{"formula": "an extra Ag atom in phosphosilicate glass with one P to eight Si", "case": "mean over cells' lowest sites", "xc": "PBEsol on r²SCAN geometries", "remark": "not checked against measurements; the glass is a bond-switching model; charge or spin leaves the guest in some cells; inside a band", "transition level ε(+1/+2) measured from the VBM [eV]": -0.86}
{"formula": "amorphous InGaO_x (In/Ga = 1/5)", "case": "O atom (neighbours Ga at 1.79 Å (which has 4 O), Ga at 1.82 Å (4 O); 3.7 Å from the defect) at an O vacancy (charge +2; the missing O was bonded to 4 Ga; nearest metals Ga at 2.2 Å, Ga at 2.2 Å, Ga at 2.5 Å, Ga at 2.7 Å and Ga at 3.5 Å)", "xc": "LAK with a full core hole on r²SCAN geometries", "remark": "such values missed their lab check; a learned potential made the glass", "O K-edge absorption onset shift relative to the same atom without the defect [eV]": -1.23, "E_centroid(with defect) − E_centroid(without defect) for the same atom's O K-edge absorption [eV]": -0.64}
{"formula": "amorphous InZnO_x (In/Zn = 1/2)", "case": "Zn atom (bonded to 4 O; 2.69 Å from the defect) at interstitial H (charge +1; as a hydroxyl; nearest metals Zn at 2.4 Å, Zn at 2.5 Å, Zn at 2.6 Å, Zn at 2.7 Å and In at 2.7 Å)", "xc": "LAK on r²SCAN geometries", "remark": "such values missed their lab check; a learned potential made the glass", "QCC C_Q for Zn-67 [MHz]": 21.0}
{"formula": "Cl-terminated Ge(111) (one Cl per top Ge) with 21.7 O per nm² adsorbed", "case": "reaction 1/2 O2(g) → O(surface), 1.25 nm² surface cell", "xc": "r²SCAN+rVV10", "remark": "this method missed its lab check on metals; a rebuilt layer, which a real surface needn't reach", "integral reaction energy at this coverage, averaged from zero coverage [eV]": -2.54, "interval-averaged reaction energy (coverage from 14.4/nm² to the current coverage) [eV]": -2.76}
{"formula": "initially bare amorphous InGaZnO4, after replacing 7.7 O per nm² by S", "case": "1.16 nm² cell", "xc": "r²SCAN+rVV10", "remark": "a rebuilt layer, which a real surface needn't reach; from a provisional projection; one patch of a glass that a learned potential made; the slab may be too thin", "mean Zn–S ICOHP for added S bonded to 1 Ga and 2 Zn [eV]": -2.15, "mean ICOBI(S–Zn) bond order, added S bonded to 1 Ga and 2 Zn": 0.36, "mean Ga–S ICOHP for added S bonded to 1 Ga and 2 Zn [eV]": -6.50, "average S–Ga bond order (ICOBI) for added S coordinated to 1 Ga and 2 Zn": 0.90}
{"formula": "ZrC", "sg": "Fm-3m", "case": "Ti migration by the vacancy mechanism, on Zr's site, paired with a vacancy of Zr", "xc": "optB86b-vdW on r²SCAN geometries", "remark": "not checked against measurements", "binding energy of the solute–vacancy pair (positive values mean binding) [eV]": 0.59}
{"formula": "short-circuited CoSi2(111)/Zn0.67Mg0.33O(0001)/CoSi2(111) capacitor with a wurtzite film and Si-terminated electrodes", "case": "8 cation planes thick, ordered alloy with zigzag chains of the rarer cation, fluorite-type CoSi2 strained to fit the film, single domain", "xc": "PBEsol on r²SCAN+rVV10 geometries", "remark": "the same calculation in r2SCAN+rVV10 missed its lab check; an electrode reconstructed; an interface reacted; a band edge is near the Fermi level in r2SCAN+rVV10, so carriers may spill into the film; includes any change in the interface's bonding", "electron barrier change ΔΦn upon polarization switching (away from the electrode minus toward it) [eV]": -0.31}
{"formula": "2nd TS of Si-O scission in SiO2 wet etching (etchant H3PO4, water solvent, cluster model Si(OH)3-OSi(OH)3)", "case": "1 further explicit water, etchant at 1 mol/L, associative path; at this point: 2 H transfers", "xc": "B3LYP-D4/C-PCM", "d(Si–O) for the bond to the leaving group [Å]": 1.865, "unsigned wavenumber of the imaginary mode [cm⁻¹]": 322}
{"formula": "Zn substituting for Al near the a-Al2O3/a-In3GaZn2O8 interface", "case": "site in the amorphous Al2O3 film, 1.2 Å off interface 2, CN = 4 (O)", "xc": "DFT-HSE06", "remark": "one site in one model; a metastable level; involves a charge at which the stack's own anions bond to each other; this method missed its lab check", "Et − Ev (+1/0), a-In3GaZn2O8 [eV]": 0.88, "EC − Et (+1/0, a-In3GaZn2O8) [eV]": 1.38, "Et − Ev (+1/0), a-Al2O3 [eV]": 1.33, "EC − Et (+1/0, a-Al2O3) [eV]": 4.10}
{"formula": "free-standing rs-AlN(110) (bulk space group Fm-3m, thickness of 10 cation layers)", "case": "2×2 in-plane cell, uptake of 5 H2O per face per 46 Å²", "xc": "r²SCAN+rVV10", "remark": "not checked against measurements", "mean bond distance from surface NH to its 4 neighbouring cations [Å]": 2.01, "average Bader charge per surface NH group with 4 cation neighbors [e]": -1.63, "mean bond distance from surface NH2 to its 2 neighbouring cations [Å]": 1.95, "average Bader charge per surface NH2 group with 2 cation neighbors [e]": -0.81, "average Bader charge of surface NH3 not bonded to any cation [e]": 0.02, "average bond length of 4-fold coordinated surface O [Å]": 1.95}
{"formula": "clean m-HfO2(-111)", "case": "Si atom (bonded to 3 Cl and Si) of intact adsorbed Si2Cl6, surface concentration Γ = 0.76 nm⁻²", "xc": "r²SCAN ΔSCF on r²SCAN+rVV10 geometries", "remark": "its lab check passed, but had no case like this; at best metastable, as a reacted form is lower", "Si 2p3/2 core ionization energy (relative to the vacuum level of the surface with no adsorbate, calibrated using one experimental peak) [eV]": 107.61}
{"formula": "clean Ru(0001) surface", "case": "band of the symmetric Si-C stretch of CH3 bonded to Ru and Si (one mode per cell) at the reacting site before the step Cl* + SiMe3* → SiMe3Cl (earlier: SiMe3Cl dissociates at its bond to Cl), cell area 1.0 nm²", "xc": "DFT-PBEsol", "remark": "not checked against measurements", "infrared intensity per cell for polarization perpendicular to the surface [km/mol]": 0.7}
{"formula": "H interstitial in amorphous In-Ga-Sn-O (In:Ga:Sn = 4:1:1)", "case": "mean of the samples", "xc": "DD-PBE0", "remark": "a learned potential made the glass; not checked against measurements; some of its traps are shallow in r2SCAN, and may ionise in a larger cell", "+1/-1 transition level depth below the conduction band edge, from the global-minimum site of each charge state [eV]": -0.52}
{"formula": "pristine (010) facet of β-phase Ga2O3", "case": "etch step *OH + *OH → *O + H2O(g) (H2O forming from OH and a neighbouring OH; once the site has reacted with 2 HF), 1.37 nm² surface cell", "xc": "HSE06-D3(BJ)//r²SCAN+rVV10", "remark": "the saddle covers only a later part of the step; the surface is metastable, as it has a lower form", "calculated Eg of the thin slab at the TS, surface states included [eV]": 3.04}
{"formula": "(0001)-oriented α-Al2O3 with a hydroxylated surface, 15.3 bridge-bonded OH per nm²", "case": "reaction O-H* + O-Zr(NMe2)3* → (O)2Zr(NMe2)2* + HNMe2 (later ligand exchange; following O-H* + Zr(NMe2)4 → O-Zr(NMe2)3* + HNMe2; the grafted Zr is bonded to one O and two OH of the surface), 1.37 nm² surface cell", "xc": "rev-vdW-DF2//r²SCAN+rVV10", "remark": "r2SCAN+rVV10 missed its lab check on barriers; the path ends above the lowest product, and the step's own rise may be far lower", "overall kinetic barrier for reaction and desorption (largest cumulative climb between any state and a later one) [eV]": 0.80}
{"formula": "2D Pb2STe (SnS prototype), top Pb+S, bottom Pb+Te", "case": "relaxed from a polar initial structure", "xc": "DFT-r2SCAN", "remark": "not checked against measurements", "in-plane lattice constant along armchair [Å]": 4.645, "lattice parameter (zigzag) [Å]": 4.418, "separation of the two outermost atomic planes [Å]": 2.97, "armchair component of the polar cation displacement [Å]": 0.312, "in-plane 2D electric polarization [pC/m]": 193, "electrostatic potential difference (top vacuum minus bottom vacuum) [V]": 0.237}